Computed values

We ran optB86b-vdW on monolayer ZrS2 on a polar monolayer of CuInP2Se6 (√3×√3 on 1×1 cells, rotated by 30°, the polar layer strained to fit, the polar layer's dipole away from ZrS2, which lies on its side without the Cu) (remark: not checked against measurements) and found that its electrostatic potential offset of the upper vacuum from the lower vacuum is -0.469 V.